* elemental silicon-I, (In_Si + Zn_Si) complex, charge 0, spin 1/2, about Cs symmetry, nucleus: Si with 4 Si at 2.35 to 2.36 Å, 3.78 Å from the atom with the most spin, mean of 2 alike: PBEsol on HSE06 geometries (remark: the cell is far too small for this state; the isotropic part lacks core polarization) ²⁹Si a_iso -2.63 MHz, anisotropic part b of the silicon-29 hyperfine interaction (where A∥ = a + 2b) -1.69 MHz